First-principles data

monoclinic Y2PdPtSb2 (space group No. 6), Mössbauer signal from 121Sb nuclei by DFT-r2SCAN => mean isomer shift against InSb 1.63 mm/s
monoclinic AcFeHfO5 (space group No. 15) by r2SCAN+U => distance to the next valence band of its spin 0.00 eV